formula; space group; case; functional; remark; result
Be3 Mg1 Te4; P4̄3m, #215; -; DFT (r2SCAN); without LO-TO splitting; highest phonon wavenumber at q = 0 (without LO–TO splitting) 478 cm^-1
Ba2 Cl2 Mg1 O2; C2/m, #12; -; DFT-PBEsol; -; electron effective mass 0.38 m₀
Br1 Cl1 F2 Pb2; P4mm, #99; -; DFT (r2SCAN); -; ΔE_f -1.99 eV per atom
ordered Hg₀.₂₅Zn₀.₇₅S₀.₅Se₀.₅; Pm, #6; +3% uniaxial strain along [100]; hybrid DFT (HSE06); -; calculated electronic band gap 1.68 eV
Pb2AlNbO6; I4/m; -; DFT-PBEsol; doubtful; hole effective mass (harmonic mean over directions) 0.423 m₀
As1 Ba1 O6 Pd1; P312, #149; -; hybrid DFT (HSE06); -; calculated electronic band gap 0.00 eV
Mg1 Ni2 Zr1; P4/mmm, #123; -; DFT (r2SCAN); -; "cell parameter a 3.156 angstrom; c 6.224 angstrom; ρ_calc 6.237 g/cm³; avg. NN distance r_NN 2.699 angstrom"
S1 Te2 Zr1; P2₁/m, #11; -; HSE06+D3(BJ); -; ΔE_f -1.08 eV per atom